Simulation summary

| formula | space group | system | theory | remark | result |
|---|---|---|---|---|---|
| Cd8SSe4Te3 | #156 | -1% (0001) biaxial strain | PET-OMAD-S (machine-learned potential) | - | ΔE vs. the undeformed cell 1.453 meV/atom; ⟨σ∥⟩ (tension positive) -0.788 GPa |
| WMoS2Se2 | - | two-dimensional crystal, uniaxially strained by +3.2% along a shortest lattice vector | PET-MAD-S 1.6+D3(BJ) (machine-learned potential) | - | ΔE vs. the undeformed cell 11.45 meV/atom; σ2D (uniaxial, tensile positive) 3.651 N/m |
| RuFeTe4 | #10 | uniaxial strain ε = -1% along [010] | DFT-PBEsol | - | ΔE vs. the undeformed cell 1.147 meV/atom; uniaxial stress (tension positive) -1.679 GPa |
| LiAg3 | #194 | (0001)-plane biaxial strain: +3%, cell clamped out of plane | LDA (VWN) | doubtful: it includes the strain energy of another functional's geometry | ΔE vs. the undeformed cell 39.02 meV/atom |
| Co2NiSi6 | #164 | (11-20)-plane biaxial strain: +2.4%, cell clamped out of plane | DFT-PBE | doubtful | ΔE vs. the undeformed cell 17.13 meV/atom |
| Si4C3Ge | Amm2 | -2% uniaxial strain along [001] | PET-OMat-S (machine-learned potential) | - | ΔE vs. the undeformed cell 3.304 meV/atom; uniaxial stress (tension positive) -4.111 GPa |
| Y2Sc3N5 | #12 | uniaxial strain ε = +3% along [100] | PET-OMAD-S (machine-learned potential) | - | ΔE vs. the undeformed cell 11.10 meV/atom; uniaxial stress (tension positive) 9.564 GPa |
| SnSi7 | #215 | +1% (001) biaxial strain | DFT-PBE | - | ΔE vs. the undeformed cell 1.917 meV/atom; ⟨σ∥⟩ (tension positive) 1.407 GPa |